First-principles data

| formula | system | theory | remark | core-level Mo 3d5/2 binding energy (from the Fermi level, calibrated to one measured line) [eV] | core-level Mo 3d5/2 binding-energy shift (relative to the substrate's own line) [eV] |
|---|---|---|---|---|---|
| adsorbate-free Mo (110) facet | surface Mo atom (bonded to 10 Mo, and to Cl of the adsorbate; level with the adsorbate-free surface's top heavy atom; one of 3 alike) beside reacted HCl (split into Cl (on Mo) and H (on Mo)), surface coverage 0.89 nm⁻² | RPBE ΔSCF on r2SCAN+rVV10 geometries | other products may be lower | 227.72 | -0.17 |